First-principles data

Al3Mn4V2 (space group P-3m1) / r²SCAN / V 3d electron count per atom (filled states) 3.9 / vanadium 3d band centre (filled states only, Fermi level at zero) -1.99 eV / Mn 3d electron count per atom (filled states) 5.7 / manganese 3d band centre (filled states only, Fermi level at zero) -2.82 eV / Al 3p electron count per atom (filled states) 2.7 / aluminum 3p band centre (filled states only, Fermi level at zero) -3.53 eV
La2PtAuGe4 (space group Amm2) / r²SCAN / Au 5d electron count per atom (filled states) 9.5 / gold 5d band centre (filled states only, Fermi level at zero) -5.66 eV / Ge 4s electron count per atom (filled states) 1.4 / germanium 4s band centre (filled states only, Fermi level at zero) -8.84 eV / Ge 4p electron count per atom (filled states) 2.8 / germanium 4p band centre (filled states only, Fermi level at zero) -3.40 eV
Au2PtPd (space group R3m) / r²SCAN / Pd 4d electron count per atom (filled states) 9.4 / palladium 4d band centre (filled states only, Fermi level at zero) -2.10 eV / Pt 5d electron count per atom (filled states) 9.0 / platinum 5d band centre (filled states only, Fermi level at zero) -2.69 eV / Au 5d electron count per atom (filled states) 9.7 / gold 5d band centre (filled states only, Fermi level at zero) -4.08 eV
K6P6O18·3H2O (space group P21/m) / r²SCAN / O 2p electron count per atom (filled states) 5.0 / band center ε_2p − E_VBM of occupied O states -2.70 eV
Pd6P (space group P21/c) / r²SCAN / Pd 4d electron count per atom (filled states) 9.3 / palladium 4d band centre (filled states only, Fermi level at zero) -2.72 eV / P 3p electron count per atom (filled states) 3.2 / phosphorus 3p band centre (filled states only, Fermi level at zero) -6.03 eV
HfTlKCl6 (space group P-31c) / r2SCAN+rVV10 / Cl 3p electron count per atom (filled states) 5.5 / band center ε_3p − E_VBM of occupied Cl states -1.93 eV
Y3Rh8Bi (space group R3m) / r²SCAN / Y 4d electron count per atom (filled states) 2.0 / yttrium 4d band centre (filled states only, Fermi level at zero) -2.60 eV / Rh 4d electron count per atom (filled states) 8.3 / rhodium 4d band centre (filled states only, Fermi level at zero) -2.51 eV / Bi 6s electron count per atom (filled states) 1.7 / bismuth 6s band centre (filled states only, Fermi level at zero) -11.43 eV
InMg3La4 (space group R-3m) / r²SCAN / In 5p electron count per atom (filled states) 2.3 / indium 5p band centre (filled states only, Fermi level at zero) -1.37 eV
Ti4CoNi3 (space group Pmma) / r²SCAN / Ti 3d electron count per atom (filled states) 2.9 / titanium 3d band centre (filled states only, Fermi level at zero) -2.24 eV / Co 3d electron count per atom (filled states) 7.8 / cobalt 3d band centre (filled states only, Fermi level at zero) -2.68 eV / Ni 3d electron count per atom (filled states) 8.8 / nickel 3d band centre (filled states only, Fermi level at zero) -2.54 eV
In2TbKCl6 (space group R3) / r2SCAN+rVV10 / K 3p electron count per atom (filled states) 6.0 / band center ε_3p − E_VBM of occupied K states -12.32 eV / Tb 5d electron count per atom (filled states) 1.7 / In 5s electron count per atom (filled states) 1.9 / band center ε_5s − E_VBM of occupied In states -1.84 eV / In 5p electron count per atom (filled states) 0.7
Ga6Ti5Hf (space group Immm) / r²SCAN / Ga 4p electron count per atom (filled states) 2.4 / gallium 4p band centre (filled states only, Fermi level at zero) -3.24 eV
C26H34N2O4S4 (space group P-1) / r2SCAN+rVV10 / C 2p electron count per atom (filled states) 2.8 / band center ε_2p − E_VBM of occupied C states -5.64 eV / H 1s electron count per atom (filled states) 0.7 / band center ε_1s − E_VBM of occupied H states -5.84 eV / O 2p electron count per atom (filled states) 4.3 / band center ε_2p − E_VBM of occupied O states -4.75 eV
Y3Cu2Ge3 (space group Cmcm) / r²SCAN / Ge 4p electron count per atom (filled states) 3.2 / germanium 4p band centre (filled states only, Fermi level at zero) -2.88 eV
BaIn2Si2 (space group Cmcm) / r²SCAN / Ba 5p electron count per atom (filled states) 6.0 / barium 5p band centre (filled states only, Fermi level at zero) -14.53 eV / In 5s electron count per atom (filled states) 1.1 / indium 5s band centre (filled states only, Fermi level at zero) -6.23 eV / In 5p electron count per atom (filled states) 2.2 / indium 5p band centre (filled states only, Fermi level at zero) -3.52 eV
Cs2RbCoCl6 (space group Fm-3m) / r2SCAN+U+rVV10 / Cl 3p electron count per atom (filled states) 5.6 / band center ε_3p − E_VBM of occupied Cl states -1.36 eV
ZrHfCSe (space group P63mc) / r²SCAN / Hf 5d electron count per atom (filled states) 2.9 / Zr 4d electron count per atom (filled states) 3.0 / zirconium 4d band centre (filled states only, Fermi level at zero) -3.48 eV / C 2p electron count per atom (filled states) 3.3 / carbon 2p band centre (filled states only, Fermi level at zero) -3.78 eV / Se 4p electron count per atom (filled states) 4.5
Pd12TiSb3 (space group P4/mmm) / r²SCAN / Ti 3d electron count per atom (filled states) 2.6 / titanium 3d band centre (filled states only, Fermi level at zero) -2.78 eV / Pd 4d electron count per atom (filled states) 9.3 / palladium 4d band centre (filled states only, Fermi level at zero) -3.20 eV / Sb 5s electron count per atom (filled states) 1.6 / antimony 5s band centre (filled states only, Fermi level at zero) -10.14 eV
Pd6NiTa2 (space group Fmmm) / r²SCAN / Ta 5d electron count per atom (filled states) 3.7 / tantalum 5d band centre (filled states only, Fermi level at zero) -3.62 eV / Ni 3d electron count per atom (filled states) 8.8 / nickel 3d band centre (filled states only, Fermi level at zero) -2.16 eV / Pd 4d electron count per atom (filled states) 9.2 / palladium 4d band centre (filled states only, Fermi level at zero) -3.64 eV
Ba6Ge2NF (space group P21/c) / r2SCAN+rVV10 / N 2p electron count per atom (filled states) 4.8 / band center ε_2p − E_VBM of occupied N states -1.74 eV / F 2p electron count per atom (filled states) 5.7 / band center ε_2p − E_VBM of occupied F states -6.95 eV
Ga3Pd4MgCa2 (space group P-4m2) / r²SCAN / Pd 4d electron count per atom (filled states) 9.4 / palladium 4d band centre (filled states only, Fermi level at zero) -3.47 eV / Ga 4s electron count per atom (filled states) 1.4 / gallium 4s band centre (filled states only, Fermi level at zero) -6.54 eV / Ga 4p electron count per atom (filled states) 2.5 / gallium 4p band centre (filled states only, Fermi level at zero) -2.80 eV
Au5AgMg3 (space group P63/mcm) / r²SCAN / Ag 4d electron count per atom (filled states) 9.9 / silver 4d band centre (filled states only, Fermi level at zero) -4.86 eV / Au 5d electron count per atom (filled states) 9.8 / gold 5d band centre (filled states only, Fermi level at zero) -4.80 eV
Ni2MgLa2 (space group Immm) / r²SCAN / La 5d electron count per atom (filled states) 2.6 / lanthanum 5d band centre (filled states only, Fermi level at zero) -1.90 eV / La 4f electron count per atom (filled states) 0.2 / lanthanum 4f band centre (filled states only, Fermi level at zero) -1.45 eV / Ni 3d electron count per atom (filled states) 8.9 / nickel 3d band centre (filled states only, Fermi level at zero) -1.76 eV
CoGaAsO (space group P4/nmm) / r²SCAN / Co 3d electron count per atom (filled states) 7.9 / cobalt 3d band centre (filled states only, Fermi level at zero) -1.79 eV / Ga 4s electron count per atom (filled states) 0.9 / gallium 4s band centre (filled states only, Fermi level at zero) -5.07 eV / Ga 4p electron count per atom (filled states) 1.0 / gallium 4p band centre (filled states only, Fermi level at zero) -4.02 eV
IrRu2YC (space group P4/mmm) / r²SCAN / C 2p electron count per atom (filled states) 3.2 / carbon 2p band centre (filled states only, Fermi level at zero) -6.00 eV
In2MnSe3S (space group P1) / r2SCAN+rVV10 / Mn 3d electron count per atom (filled states) 5.3 / band center ε_3d − E_VBM of occupied Mn states -2.56 eV / In 5s electron count per atom (filled states) 1.0 / band center ε_5s − E_VBM of occupied In states -6.16 eV / In 5p electron count per atom (filled states) 1.6 / Se 4p electron count per atom (filled states) 4.6
Ir2Rh3Nb3 (space group Pmmm) / r²SCAN / Nb 4d electron count per atom (filled states) 4.1 / niobium 4d band centre (filled states only, Fermi level at zero) -2.94 eV / Rh 4d electron count per atom (filled states) 8.2 / rhodium 4d band centre (filled states only, Fermi level at zero) -3.10 eV / Ir 5d electron count per atom (filled states) 7.9 / iridium 5d band centre (filled states only, Fermi level at zero) -3.30 eV
AlMn8V3 (space group P3m1) / r²SCAN / V 3d electron count per atom (filled states) 3.9 / vanadium 3d band centre (filled states only, Fermi level at zero) -1.76 eV / Mn 3d electron count per atom (filled states) 5.8 / manganese 3d band centre (filled states only, Fermi level at zero) -2.57 eV / Al 3p electron count per atom (filled states) 2.7 / aluminum 3p band centre (filled states only, Fermi level at zero) -3.53 eV
CsMnCl3·2H2O (space group Pcca) / r2SCAN+U / H 1s electron count per atom (filled states) 0.4 / band center ε_1s − E_VBM of occupied H states -7.64 eV / Cl 3p electron count per atom (filled states) 5.7 / band center ε_3p − E_VBM of occupied Cl states -1.88 eV
BaFe2Nb2P6O24 (space group R3) / r2SCAN+U / P 3p electron count per atom (filled states) 1.0 / band center ε_3p − E_VBM of occupied P states -5.18 eV / O 2p electron count per atom (filled states) 5.0 / band center ε_2p − E_VBM of occupied O states -2.99 eV
Bi2InO6 (space group P321) / r²SCAN / In 5p electron count per atom (filled states) 0.7 / indium 5p band centre (filled states only, Fermi level at zero) -3.99 eV / O 2p electron count per atom (filled states) 4.9 / oxygen 2p band centre (filled states only, Fermi level at zero) -3.10 eV
Ni2Y5Ge (space group I4/mcm) / r²SCAN / Y 4d electron count per atom (filled states) 2.1 / yttrium 4d band centre (filled states only, Fermi level at zero) -1.67 eV / Ni 3d electron count per atom (filled states) 8.9 / nickel 3d band centre (filled states only, Fermi level at zero) -1.94 eV / Ge 4s electron count per atom (filled states) 1.4 / germanium 4s band centre (filled states only, Fermi level at zero) -8.37 eV
CoGd2BaO5 (space group Immm) / r2SCAN+U / Co 3d electron count per atom (filled states) 7.2 / band center ε_3d − E_VBM of occupied Co states -2.87 eV / O 2p electron count per atom (filled states) 5.0 / band center ε_2p − E_VBM of occupied O states -2.72 eV